Q: What does r2SCAN give for Sr6PdNi in P-31c?
A: The lattice parameter along the a axis is 7.389 Å and the cell parameter along the c axis is 14.31 Å.

Task: estimate the r2SCAN result for Mg4IrRhGe2 in P-6m2.
Answer: lattice parameter along the a axis 4.269 Å, cell parameter along the c axis 8.761 Å, mass per unit volume 6.456 g/cm3, mean nearest-neighbor separation 2.664 Å and minimum distance between any two atoms 2.465 Å

Task: estimate the r2SCAN result for a substitutional Cd impurity at the Au site in RhNiAuIn in F-43m (1-in-8 replacement).
Answer: lattice parameter along the a axis 6.265 Å, average bond length at the dopant site (8 nearest neighbors) 2.710 Å and relative change in mean atomic volume 0.249 %

Task: estimate the r2SCAN result for Fe5Sn in C2/m.
Answer: lattice parameter along the a axis 8.908 Å, unit-cell parameter b 4.176 Å, cell parameter along the c axis 5.202 Å, mass per unit volume 8.401 g/cm3, mean nearest-neighbor separation 2.505 Å and ∠(a, c) of the conventional cell 125.6 °

Task: estimate the r2SCAN result for BaCaAg2Zn2 in P-3m1.
Answer: lattice parameter along the a axis 4.662 Å, cell parameter along the c axis 8.128 Å, mass per unit volume 5.685 g/cm3, mean nearest-neighbor separation 2.924 Å and minimum distance between any two atoms 2.692 Å

Task: estimate the r2SCAN result for Ca6PdAu5 in C2/m.
Answer: lattice parameter along the a axis 5.075 Å, unit-cell parameter b 15.22 Å and cell parameter along the c axis 7.187 Å

Q: What does r2SCAN give for Li substituting for Mo in A15 Mo3Al in Pm-3n (1 in 24)?
A: The lattice parameter along the a axis is 4.943 Å, the average bond length at the dopant site (14 nearest neighbors) is 2.876 Å and the relative change in mean atomic volume is -0.151 %.

Q: What does PBEsol give for a substitutional Zn impurity at the Mn site (next to 1 Fe, 8 Ni and 3 Pt) in Mn3FePt2Ni6 in Pmm2 (1-in-6 replacement)?
A: The lattice parameter along the a axis is 3.562 Å, the unit-cell parameter b is 5.130 Å, the cell parameter along the c axis is 7.757 Å, the average bond length at the dopant site (12 nearest neighbors) is 2.573 Å and the relative change in mean atomic volume is -0.086 %.

Q: What does r2SCAN give for Mg4Pt3 in R-3m?
A: The lattice parameter along the a axis is 4.451 Å, the cell parameter along the c axis is 21.28 Å, the mass per unit volume is 9.311 g/cm3, the mean nearest-neighbor separation is 2.670 Å and the minimum distance between any two atoms is 2.655 Å.

Task: estimate the r2SCAN result for GaIn3Sb3As in Pm.
Answer: lattice parameter along the a axis 7.787 Å, unit-cell parameter b 4.485 Å, cell parameter along the c axis 7.764 Å, mass per unit volume 5.552 g/cm3, mean nearest-neighbor separation 2.675 Å and average distance from Sb to its 4 nearest neighbors 2.779 Å

Task: estimate the r2SCAN result for CuP4 in P21/c.
Answer: lattice parameter along the a axis 4.901 Å, unit-cell parameter b 4.916 Å, cell parameter along the c axis 7.051 Å, mass per unit volume 3.702 g/cm3, mean nearest-neighbor separation 2.233 Å and ∠(a, c) of the conventional cell 98.14 °

Q: What does HSE06 give for alpha-PbO2-type GeO2 in Pbcn?
A: The lattice parameter along the a axis is 4.307 Å, the unit-cell parameter b is 5.316 Å and the cell parameter along the c axis is 4.761 Å.